With r²SCAN, we obtain for Ni<sub>2</sub>CuGa in #123 (+2.25% [110]/[001] shear strain) an average DOS within approximately ±0.2 eV of the Fermi level of 0.313 states/eV per atom, an E<sub>strain</sub> of 2.287 meV atom⁻¹ and a shearing stress of 2.861 GPa.
Calculations on Hf<sub>4</sub>AuGa in #97 with revTPSS yield an average DOS within approximately ±0.2 eV of the Fermi level of 1.151 states/eV per atom.
With TASK, we obtain for Hg<sub>4</sub>SSe<sub>2</sub>Te in #10 (remark: doubtful) an average DOS within approximately ±0.2 eV of the Fermi level of 0.453 states/eV per atom.
With PBEsol, we obtain for LaAuSn in #194 an average DOS within approximately ±0.2 eV of the Fermi level of 0.415 states/eV per atom, a directionally averaged bare plasma frequency of 1.991 eV, an unscreened plasma energy in the basal plane of 2.265 eV, a Drude ħω_p (c-axis component) of 1.274 eV, a product of resistivity and electron mean free path, averaged over directions of 56.23 10⁻¹⁶ Ω m² and a (ρλ)_ab of 46.35 10⁻¹⁶ Ω m².
Calculations on Hf<sub>2</sub>ZrCN<sub>2</sub> in #156 (uniaxial strain ∥ [11-20]: -1.5%) with HSE06 yield an average DOS within approximately ±0.2 eV of the Fermi level of 0.224 states/eV per atom, an E<sub>strain</sub> of 3.940 meV atom⁻¹ and an applied uniaxial stress (σ > 0 for tension) of -7.243 GPa.
With HSE03, we obtain for Sc<sub>2</sub>RuIn in #123 (pressure: 1 GPa) an average DOS within approximately ±0.2 eV of the Fermi level of 0.276 states/eV per atom and an average v<sub>F</sub> of 6.818 10⁵ m/s.
Calculations on ZrAgZnIn in #99 with HSE06 yield an average DOS within approximately ±0.2 eV of the Fermi level of 0.381 states/eV per atom, an average v<sub>F</sub> of 6.358 10⁵ m/s, a G<sub>VRH</sub> of 41.72 GPa, an E<sub>VRH</sub> of 108.9 GPa, a single-crystal elastic constant C11 of 135.4 GPa and a single-crystal elastic constant C12 of 70.82 GPa.
With r2SCAN+SOC, we obtain for MAX-phase Mo<sub>2</sub>GaC an average DOS within approximately ±0.2 eV of the Fermi level of 0.536 states/eV per atom.